Calculated properties

CCSD(T)//ωB97X-D3(BJ) predicts that gaseous CoOBr2 (name: dibromooxocobalt) (remark: not checked against measurements; not a one-electron transition, so may not be a spectrum's first strong band) has an anion vertical detachment energy of 5.15 eV. HSE06 on r2SCAN+rVV10 geometries predicts that Ga0.75Sc0.25N (wurtzite), Gd content 16.7% of cation sites (zero pressure, single Ga28Sc12Gd8N48 SQS realization, lowest switching path found with all atoms free to move independently, 48 f.u.) (remark: 4f levels left out) has a calculated band gap (at the transition state) of 3.0 eV. LAK ΔSCF on r2SCAN geometries gives an In atom (with a share of the trapped electrons; neighbours O at 2.15, 2.20 and 2.22 Å; nearest metal In at 2.85 Å; 2.95 Å from the defect) at interstitial H (charge -1; as a hydroxyl; nearest metals Ga at 2.7 Å, In at 2.8 Å, In at 2.8 Å, Zn at 2.9 Å and In at 2.9 Å) in a-InGaZnO4 (remark: not checked against measurements; a learned potential made the glass; it may ionize in a larger cell; metals trap two of the electrons, and in HSE06 such forms are almost never as stable as charge +1; without the cell's charged background, about 0.2 eV higher per unit of positive charge) a core-level In 3d binding-energy shift (relative to its element's mean in the defect-free film) of -0.87 eV. optB88-vdW//rev-vdW-DF2 predicts that the reaction MoI2* → MoI* + I* on Mo/N-terminated β-Mo2N(001) (remark: the same calculation in rev-vdW-DF2 missed its lab check; the program warned about an electronic state) has an activation barrier from the adsorbed reactant of 0.10 eV. r2SCAN+rVV10 gives the reaction Si-O + HF → Si-F + H-O of one molecule with one Si-O bond in Hf2Si2O5N2 (amorphous) (avg. over 2 typical bond sites) (remark: barely checked against measurements; a learned potential made the glass; probably about 0.2 eV too low, to judge by coupled cluster on molecules; the search is unsure in glasses with a metal; many such bonds gave no path; the molecule may have easier ways to react; at some sites the attacked bond doesn't fully break; at some sites a higher saddle may lie on the way) a transition-state energy (relative to the free gas and the empty glass) of 0.64 eV. transition-state theory on r2SCAN+rVV10 (no better than guessing on published processes) gives the initial uptake of MoCl5 after the inhibitor pyridine (100 Pa; a full layer wherever it stays) on bare Mo(110) versus AlN(0001), with NH2 on three in four of the top Al atoms and NH3 on the rest (precursor at 10 Pa) (remark: this method missed its lab check on sticking probabilities; first steps on ideal surfaces, not a film's selectivity; this approach missed its lab check on selectivity; uptake on AlN may be too low; uptake on Mo(110) may be too high) a log10 of the uptake rate on Mo(110) over that on AlN (250 °C) of 3.2 and a log10 of the uptake rate on Mo(110) over that on AlN (400 °C) of 3.6. LC-ωPBE-D3(BJ)/SMD//B3LYP-D4 gives Ge–Ge oxidation by H2O2(aq) in the Ge(OH)3-GeH3 cluster model of Ge (3 more waters included explicitly, 1 mol dm⁻³ etchant, oxidation proceeds stepwise) (remark: this method missed its lab check) a Gibbs energy of the reactant complex relative to the separated reactants (25 °C) of 23.1 kJ/mol, a Gibbs energy of the intermediate relative to the separated reactants (adduct, 25 °C) of 89.6 kJ/mol, a Gibbs energy of the second transition state relative to the separated reactants (Ge-O forms, Ge-Ge breaks and O-O breaks, 25 °C) of 147.6 kJ/mol and a Gibbs energy of the product complex relative to the separated reactants (25 °C) of -346.1 kJ/mol. r2SCAN predicts that layered hexagonal (held flat) AlN with Ca on 16.7% of the cation sites and Zr on 16.7% of the cation sites (stress-free, one quasi-random Al32Ca8Zr8N48 cell) (remark: not checked against measurements) has an energy relative to the wurtzite phase of 173.3 meV per formula unit. r2SCAN+rVV10 predicts that wurtzite AlN co-doped with Mg (8.33% of cation sites) and Ta (4.17% of cation sites) (fully relaxed, single Al42Mg4Ta2N48 SQS) (remark: this method missed its lab check) has an electromechanical coupling kt² of 9.3 %. HSE06-D3(BJ)//r2SCAN+rVV10 gives the reaction SbH3(g) → SbH2* + H* (dissociative adsorption) at neighbouring atoms of two dimers in one row (bare Si and bare Si) on otherwise H-terminated Si(001)-(2×1) (cell cross-section 2.36 nm² parallel to the surface) (remark: not checked against measurements) a reaction energy (from the separated reactants to the product) of -3.04 eV. r2SCAN predicts that an O vacancy with added Cl near the interface of amorphous SiO2 on amorphous InGaZnO4 (1.2 Å into the amorphous InGaZnO4 from interface 2) (remark: one site in one model; an unsure charge correction; not checked against measurements) has a binding energy (positive if bound) relative to a free Cl atom (charge -1 before and after) of 3.08 eV. r2SCAN-D4//ωB97X-D3(BJ) predicts that the gas-phase dissociative electron attachment e⁻ + SeMeCl → SeCl + CH3⁻ (remark: not checked against measurements) has a thermochemical threshold energy at 0 K of 2.54 eV. harmonic transition-state theory on r2SCAN+rVV10//rev-vdW-DF2 gives CCHCHCCHCC* → CHCCHCC* + CHC* on Mo(110) (remark: the same calculation in rev-vdW-DF2 missed its lab check on barriers) a log10 of the forward rate constant in s⁻¹ (200 °C) of 3.9, a log10 of the forward rate constant in s⁻¹ (300 °C) of 5.5, a log10 of the forward rate constant in s⁻¹ (400 °C) of 6.6 and a log10 of the backward rate constant in s⁻¹ (300 °C, per site at unit coverages) of -1.7. HSE06 predicts that substrate-free 1L 2H-WSe2 containing an intralayer Pt interstitial (remark: the same atoms are lower as another defect; such sites, shapes and spins missed their lab check) has a net spin moment (charge +1) of 1 μB, a distance from the Pt atom to its nearest neighbour, Se (charge +1) of 2.29 Å, a height of the Pt atom above the sheet's outer atomic plane (charge +1) of 0.08 Å, a Bader charge of the Pt atom (charge +1) of -0.52 e, a net spin moment (charge 0) of 0.0 μB and a distance from the Pt atom to its nearest neighbour, Se (charge 0) of 2.33 Å. LDA on r2SCAN geometries predicts that the γ-line for a rigid shift of 1/6[11-2] on the (111) plane of GaSb (F-43m) (glide set, free-hole concentration of 2×10²⁰ cm⁻³) (remark: not checked against measurements) has a unstable stacking fault energy (relaxed only along the normal) of 1075 mJ/m² and a fault energy after the whole slip (relaxed only along the normal) of 45.2 mJ/m². PBEsol on r2SCAN+rVV10 geometries gives a slab model of the tetragonal ZrO2 (110) surface (P42/nmc, free-standing, 2 cation layers) (planes indexed in a 3.6 Å × 3.6 Å × 5.2 Å cell, no surface passivation, after symmetry-constrained in-plane cell relaxation, using pre-relaxation areas) (remark: not checked against measurements) an energy of the crystal that it was cut from relative to the bulk monoclinic (P21/c) phase of 78.7 meV per cation.